With r2SCAN, we obtain for Ca₈Cr₃N₈ (C2/m, #12) a shear modulus of elasticity of 45.5 GPa, a Young's modulus of 115 GPa, a Poisson's ratio of 0.26, a ρ of 3.19 g/cm3, a K of 80.0 GPa and an A^U of 0.15.